Calculated properties

gas-phase dissociation WOCl4(PMe3)⁻ → WOCl3(PMe3) + Cl⁻; ωB97M-V//ωB97X-D3(BJ) (remark: not checked against measurements); dissociation energy (T = 0 K) 1.93 eV
gas-phase dissociation Sn(SiH3)2⁺ (rearranged) → Sn(SiH3)⁺ + SiH3; ωB97M-V//ωB97X-D3(BJ) (remark: not checked against measurements); dissociation energy (T = 0 K) 1.95 eV
gas-phase H-loss channel [GeH$_{3}$(NH$_{2}$)]⁺ → [GeH$_{2}$(NH$_{2}$)]⁺ + H; ωB97M-V//ωB97X-D3(BJ) (remark: not checked against measurements); dissociation energy (T = 0 K) 1.15 eV
anion dissociation (AlClBr$_{2}$⁻ → AlClBr + Br⁻, gas phase); ωB97M-V//ωB97X-D3(BJ) (remark: not checked against measurements); dissociation energy (T = 0 K) 2.35 eV
separation of the isolated, weakly bound cluster anion NHBr$_{2}$⁻ into NBr$_{2}$ and H⁻; ωB97M-V//ωB97X-D3(BJ) (remark: not checked against measurements); dissociation energy (T = 0 K) 5.02 eV
AlCl2(NH2)⁻(g) → AlCl2⁻(g) + NH2(g); ωB97M-V//ωB97X-D3(BJ) (remark: not checked against measurements); dissociation energy (T = 0 K) 2.71 eV
the gas-phase dissociation Fe(CO)4(NCMe)⁺ → Fe(CO)3(NCMe)⁺ + CO, NCMe: acetonitrile; ωB97M-V//ωB97X-D3(BJ) (remark: not checked against measurements; far from the other functionals; the double hybrid and the other functionals disagree; a ground state's spin is unsure); dissociation energy (T = 0 K) 0.63 eV
bond cleavage in gaseous VOBr⁻ yielding VBr⁻ and a neutral O atom; ωB97M-V//ωB97X-D3(BJ) (remark: not checked against measurements; unsure, as CCSD(T) disagrees; a ground state's spin is unsure); dissociation energy (T = 0 K) 6.82 eV
gas-phase dissociation GaMe2(OiPr)⁻ → GaMe(OiPr) + CH3⁻; ωB97M-V//ωB97X-D3(BJ) (remark: not checked against measurements); dissociation energy (T = 0 K) 3.17 eV
gas-phase dissociation AlH2(iBu)⁻ → AlH2 + iBu⁻; ωB97M-V//ωB97X-D3(BJ) (remark: not checked against measurements); dissociation energy (T = 0 K) 3.46 eV
gas-phase dissociation InOF⁺ → InO⁺ (as loosely held pieces) + F; ωB97M-V//ωB97X-D3(BJ) (remark: not checked against measurements); dissociation energy (T = 0 K) 3.11 eV
gas-phase release of a singly charged chlorine cation from AgCl(C$_{2}$H$_{4}$)⁺ to form Ag(C$_{2}$H$_{4}$); ωB97M-V//ωB97X-D3(BJ) (remark: not checked against measurements); dissociation energy (T = 0 K) 7.87 eV
the gas-phase dissociation ZrMeCl2⁺ → ZrCl2 + CH3⁺; ωB97M-V//ωB97X-D3(BJ) (remark: not checked against measurements); dissociation energy (T = 0 K) 5.59 eV
gas-phase dissociation Fe(CO)3(CNMe)⁺ → Fe(CO)3 + CNMe⁺, CNMe: methyl isocyanide; ωB97M-V//ωB97X-D3(BJ) (remark: not checked against measurements; a ground state's spin is unsure); dissociation energy (T = 0 K) 6.82 eV
the gas-phase dissociation S(O)H2⁻ (in loosely held pieces) → H2S + O⁻; ωB97M-V//ωB97X-D3(BJ) (remark: not checked against measurements); dissociation energy (T = 0 K) 2.09 eV
gas-phase I-loss channel [RhI(CO)$_{2}$]⁺ → [Rh(CO)$_{2}$]⁺ + I; ωB97M-V//ωB97X-D3(BJ) (remark: not checked against measurements; a ground state's spin is unsure); dissociation energy (T = 0 K) 1.45 eV
anion dissociation (MoO$_{2}$S⁻ → MoOS + O⁻, gas phase); ωB97M-V//ωB97X-D3(BJ) (remark: not checked against measurements; unsure, as CCSD(T) disagrees); dissociation energy (T = 0 K) 7.69 eV
H⁺ loss from the rearranged gas-phase LuH$_{3}$⁺ ion to give LuH$_{2}$; ωB97M-V//ωB97X-D3(BJ) (remark: not checked against measurements); dissociation energy (T = 0 K) 8.85 eV
gas-phase dissociation SnH(NMe2)⁺ → SnH⁺ + NMe2; ωB97M-V//ωB97X-D3(BJ) (remark: not checked against measurements); dissociation energy (T = 0 K) 2.19 eV
gas-phase dissociation TiCl2(NEtMe)⁺ (rearranged) → TiCl2 + NEtMe⁺ (rearranged); ωB97M-V//ωB97X-D3(BJ) (remark: not checked against measurements); dissociation energy (T = 0 K) 0.99 eV
the gas-phase dissociation Hf(NMe2)2(NEtMe)⁺ → Hf(NMe2)2⁺ + NEtMe; ωB97M-V//ωB97X-D3(BJ) (remark: not checked against measurements); dissociation energy (T = 0 K) 4.30 eV
gas-phase release of a singly charged fluorine cation from WF$_{3}$(OH)⁺ to form WF$_{2}$(OH); ωB97M-V//ωB97X-D3(BJ) (remark: not checked against measurements; a ground state's spin is unsure); dissociation energy (T = 0 K) 14.64 eV
gas-phase release of a singly charged bromine cation from AlHBr⁺ to form AlH; ωB97M-V//ωB97X-D3(BJ) (remark: not checked against measurements); dissociation energy (T = 0 K) 7.27 eV
gas-phase dissociation GaMe2(Me-amd)⁺ → GaMe2⁺ + Me-amd, Me-amd: N,N'-dimethylacetamidinato; ωB97M-V//ωB97X-D3(BJ) (remark: not checked against measurements); dissociation energy (T = 0 K) 2.65 eV
the gas-phase dissociation SnHI3⁺ → SnHI2 + I⁺; ωB97M-V//ωB97X-D3(BJ) (remark: not checked against measurements); dissociation energy (T = 0 K) 3.56 eV
dissociation of gaseous Pd(O$_{2}$CH)$_{2}$⁻ into Pd(O$_{2}$CH) and O$_{2}$CH⁻; ωB97M-V//ωB97X-D3(BJ) (remark: not checked against measurements); dissociation energy (T = 0 K) 2.37 eV
gas-phase dissociation SiHMe3⁺ → SiHMe2⁺ + CH3; ωB97M-V//ωB97X-D3(BJ) (remark: not checked against measurements); dissociation energy (T = 0 K) 0.90 eV
gas-phase dissociation HfCp(OMe)2⁻ → HfCp(OMe)⁻ + OCH3; ωB97M-V//ωB97X-D3(BJ) (remark: not checked against measurements; more diffuse functions might bind the anion more; the ion is at best metastable); dissociation energy (T = 0 K) 4.69 eV
gas-phase Cl-loss channel [MoCl$_{2}$(CO)$_{2}$]⁺ → [MoCl(CO)$_{2}$]⁺ + Cl; ωB97M-V//ωB97X-D3(BJ) (remark: not checked against measurements; a ground state's spin is unsure); dissociation energy (T = 0 K) 3.49 eV
gas-phase dissociation MoCl3(OiPr)⁺ → MoCl3 + OiPr⁺ (rearranged); ωB97M-V//ωB97X-D3(BJ) (remark: not checked against measurements); dissociation energy (T = 0 K) 0.92 eV
gas-phase dissociation ScH(vinyl)2⁺ (rearranged) → ScH(vinyl)⁺ + C2H3; ωB97M-V//ωB97X-D3(BJ) (remark: not checked against measurements); dissociation energy (T = 0 K) 3.76 eV
the gas-phase dissociation IrCl2(OH)⁻ → IrCl2⁻ + OH; ωB97M-V//ωB97X-D3(BJ) (remark: not checked against measurements); dissociation energy (T = 0 K) 2.49 eV